Calculated properties

r2SCAN+rVV10 predicts that the band of the bend of SiH bonded to three Si (2 modes per cell) at the reacting site after the step GeH4(g) → GeH3* + H* (at two bonded surface atoms (bare Si and bare Si)) on otherwise H-covered Si(110) (1.3 nm² cell) (remark: not checked against measurements; the product may have lower forms) has an infrared intensity (per cell, field normal to the surface) of 1.5 km/mol. GGA-PBEsol gives the band of the O-C stretch of CH3 bonded to O (the 3rd highest in wavenumber of 3 such; one mode per cell) at the reacting site before the step O-Hf(OMe)3* + H2O → O-Hf(OH)(OMe)2* + MeOH (earlier: Hf(OMe)4 monomer binds at O-H and loses OMe as MeOH) on (101)-oriented alpha-cristobalite SiO2 with 4.9 Q3 Si-OH surface sites per nm² (1.6 nm² cell) (remark: not checked against measurements) an infrared intensity (per cell, field normal to the surface) of 3.3 km/mol. rev-vdW-DF2 gives the band of the rock of CH3 bonded to Si (the 2nd highest in wavenumber of 3 such; one mode per cell) at the reacting site after the step N-H* + SiMe3Cl → N-SiMe2Cl* + CH4 on (0001) surface of β-Si3N4 bearing 6.0 NH2 and 6.0 NH per square nanometer (1.5 nm² cell) (remark: not checked against measurements; the product may have lower forms) an infrared intensity (per cell, field normal to the surface) of 1.8 km/mol. r2SCAN+rVV10 gives the band of the rock of CH3 bonded to Si (mixed with the rock of CH3 bonded to Ru and Si; the higher in wavenumber of 2 such; one mode per cell) at the reacting site before the step SiMe3* → SiMe2* + Me* (earlier: SiMe3(NMe2) dissociates at its bond to NMe2) on pristine Ru(0001) (1.0 nm² cell) (remark: not checked against measurements) an infrared intensity (per cell, field normal to the surface) of 0.1 km/mol. rev-vdW-DF2 predicts that the band of the bend of OH bonded to Ga and In (the lower in wavenumber of 2 such; one mode per cell) at the reacting site after the step O-H* + O-Si(SiCl3)Cl2* → (O)2Si(SiCl3)Cl* + HCl (earlier: Si2Cl6 binds at O-H and loses Cl as HCl; SiCl3 = trichlorosilyl) on amorphous InGaZnO4 surface model (OH coverage = 6.9 nm⁻²) (1.2 nm² cell) (remark: not checked against measurements; one small patch, and a learned potential made the glass; the product may have lower forms; less sure, as it couples to atoms that were held) has an infrared intensity (per cell, field normal to the surface) of 11 km/mol. GGA-PBEsol predicts that the band of the bend of OH bonded to two Al and Zn (the 3rd highest in wavenumber of 3 such; 2 modes per cell) at the reacting site after the step O-SiMe3* + ZnEt2 → O-ZnEt* + SiMe3Et (earlier: SiMe3(NMe2) binds at O-H and loses NMe2 as HNMe2) on hydroxylated α-Al2O3(0001), with 15.3 bridging OH per nm² (1.4 nm² cell) (remark: not checked against measurements; another conformer than in r2SCAN+rVV10; the product may have lower forms) has an infrared intensity (per cell, field normal to the surface) of 56 km/mol. rev-vdW-DF2 gives the band of the in-plane vibration of H bonded to three Mo (mixed with the up-and-down vibration of H bonded to three Mo; the lower in wavenumber of 2 such; one mode per cell) at the reacting site after the step AlHMe2 → AlMe2* + H* on pristine Mo(110) (1.1 nm² cell) (remark: not checked against measurements; the product may have lower forms) an infrared intensity (per cell, field normal to the surface) of 0.1 km/mol. rev-vdW-DF2 gives the band of the Al-C stretch of CH3 bonded to Al and Hf (mixed with the Al-O stretch of OH bonded to Al and Hf; one mode per cell) at the reacting site after the step O-H* + AlMe3 → O-AlMe2* + CH4 on hydroxylated (-111) surface of monoclinic HfO2 with 2.3 terminal OH/nm² and 2.3 bridging OH/nm² (1.3 nm² cell) (remark: not checked against measurements; the product may have lower forms) an infrared intensity (per cell, field normal to the surface) of 0.5 km/mol.